With LAK on r2SCAN geometries, we obtain for an O atom (bonded to 2 Ga and 1 Zn; 3.03 Å from the defect) at interstitial H (charge +1; as a hydroxyl; nearest metals Ga at 2.4 Å, Ga at 2.6 Å, In at 2.6 Å, Ga at 2.8 Å and Ga at 2.9 Å) in amorphous In-Ga-Zn-O (In:Ga:Zn = 1:4:1) (remark: such values missed their lab check; a learned potential made the glass; includes a lasting rearrangement of the glass; the sign means little, as η is near 1) a ¹⁷O quadrupolar coupling constant C_Q of 4.09 MHz.